DFT results

S substituting for Si at the Σ9 (221)[1-10] symmetric tilt grain boundary in fluorite CoSi2, boundary loaded with 0.79 solute atoms per nm²
functional: r2SCAN
remark: not checked against measurements
segregation energy relative to the equivalent site in bulk CoSi₂ (negative if bound), most stable site: -0.81 eV